First-principles data

* F-terminated m-HfO2(-111) (18.3 F nm⁻²), surface Hf atom (bonded to 3 O and 5 F, and to N of the adsorbate; 1.6 Å below the adsorbate-free surface's top heavy atom) beside intact adsorbed Hf(NMe2)4, surface coverage 0.76 nm⁻²: r2SCAN ΔSCF on r2SCAN+rVV10 geometries (remark: its lab check passed, but had no case like this; the surface is metastable, as it has a lower form; its calibration, in a metal, may not carry over; a bond of the surface opens; less sure for a transition metal in a compound) core-level Hf 4f7/2 binding energy (from the vacuum level of the adsorbate-free surface, calibrated to one measured line) 25.10 eV